Formula  Case  Method  Remark  Minimum bond length from adsorbed-species aluminum to surface molybdenum [Å]  Minimum bond length from adsorbed-species carbon to surface molybdenum [Å]  Longest aluminum-carbon bond length in the adsorbate [Å]
Al(CH3)3 adsorbed on Mo(321) precovered with 1.8 acac per nm²  1.67 nm² cell, acac: acetylacetonate  rev-vdW-DF2  an adsorbed state may be short-lived; it may split as it lands; the layer has a lower arrangement that the search missed  2.69  2.33  2.19